First-principles data

At the HSE06-D3(BJ)//r²SCAN+rVV10 level, the reaction O-[C4H12NSi]* + Mo(NMe2)4 → O-Mo(NMe2)3* + [C4H12NSi]NMe2 (Mo(NMe2)4 = tetrakis(dimethylamido)molybdenum) at a full inhibitor layer of bis(dimethylamino)dimethylsilane (bound by SiMe2(NMe2)2 + H* → SiC4H12N* + C2H7N; 1.8 per nm²), less one molecule per cell, on non-crystalline Al2O3 with 7.2 surface OH groups per square nanometer (surface cell area 1.11 nm²) (remark: not checked against measurements; from a constrained structure, not a true saddle; one patch of a glass that a learned potential made; the slab has a lower form; the true top may be higher) shows a ΔETS (vs. separated reactants) of 1.19 eV.

At the rev-vdW-DF2 level, CH3C(N)N adsorbed on Co(0001) (remark: this method missed its lab check) shows an E_f [CH4(g)/NH3(g)/H2(g) reference] of 2.22 eV.

According to HSE06 on r²SCAN geometries, an In atom (neighbours O at 2.05, 2.11, 2.15, 2.15 and 2.26 Å; nearest metal Zn at 3.02 Å; 3.24 Å from the defect) at interstitial H (charge 0; as H on metal; nearest metals Zn at 1.7 Å, Zn at 1.8 Å, In at 2.4 Å, Zn at 2.5 Å and In at 3.2 Å) in amorphous InGaZnO4 (remark: a learned potential made the glass; this method's Ga and In couplings were 30 to 70% too small in two measured radicals; the isotropic part lacks core polarization; this form is never the stable one in HSE06) has a Fermi contact term for ¹¹⁵In of -36.7 MHz, a ¹¹⁵In hyperfine coupling tensor principal component (smallest in magnitude) of -35.4 MHz, a principal hyperfine parameter Aii of ¹¹⁵In (second largest in magnitude) of -36.0 MHz and an A_max(¹¹⁵In) (hyperfine principal value of largest magnitude) of -38.6 MHz.

According to rev-vdW-DF2//r²SCAN+rVV10, the reaction Hf(NMe2)4 → C8H23HfN4* + H* (by C-H scission; Hf(NMe2)4 = tetrakis(dimethylamido)hafnium) at a full inhibitor layer of butanoic acid (bound by nPrCOOH → C4H7O2* + ½ H2; 6.3 per nm²), less one molecule per cell, on bare Ru(0001) (1.57 nm² cell) (remark: not checked against measurements) has a ΔETS (vs. separated reactants) of 2.07 eV, an activation barrier from the adsorbed state of 2.56 eV and a ΔETS, inhibited minus uninhibited surface, each at its best site of 4.90 eV.